Formula	System	Functional	Remark	Intrinsic-atomic-orbital (IAO) charge of Si (ground state) [e]
4H-SiC substrate with its polar faces covered by nitrided SiO₂	Si atom (bonded to 2 O at 1.65 to 1.66 Å, 1 C at 2.07 Å and 1 Si at 2.46 Å; 1.4 Å from the defect's centre; 1.5 Å into the amorphous SiO2 from the interface at the C face (000-1) of 4H-SiC) at an O vacancy (charge 0; 2.3 Å into the amorphous SiO2 from the interface at the C face (000-1) of 4H-SiC) in a stack	HSE06	one small model of the interface	1.15